First-principles data

Crystal & Space group & Case & Functional & Remark & Result \\
\hline
orthorhombic BaPbZr2O6 & Pmm2 & [001] axis strained uniaxially by +1.5% & vdW-DF & - & atomic volume 15.7 A^3/atom \\
monoclinic WNiSi4 & C2/m & - & MS2 & - & density of states N(E) averaged over approximately EF ± 0.4 eV 0.281 states/eV per atom \\
Mg2SnSiN4 & C2 & at 4 GPa & DFT (PBE) & - & atomic volume 12.1 A^3/atom \\
rhombohedral ordered MgZr0.5Ti0.5S3 & R3 & - & PET-OMAD-S (machine-learned potential) & without LO-TO splitting & top zone-centre optical mode 351 cm^-1 \\
L11 CuPt & - & - & DFT (LDA) & doubtful & density of states N(E) averaged over approximately EF ± 0.2 eV 0.414 states/eV per atom \\
rhombohedral NaSn2As2 & R-3m & +1.5% (0001) biaxial strain & PET-OMAD-S (machine-learned potential) & - & E(ε) − E(0) 3.502 meV atom⁻¹; direction-averaged in-plane stress σip (positive for tension) 1.437 GPa \\
monoclinic Ni3Ag3In2 & Pm & - & PET-OMat-S (machine-learned potential) & - & atomic volume 15.8 A^3/atom \\
orthorhombic LaYAl2O6 & Imm2 & - & DFT (r2SCAN) & - & modulus of rigidity (Hill average) 122.7 GPa; E_Hill 306.6 GPa; Voigt-Reuss-Hill Poisson ratio ν_VRH 0.249; isotropic aggregate VP 7.861 km s⁻¹; polycrystalline shear wave velocity 4.545 km s⁻¹ \\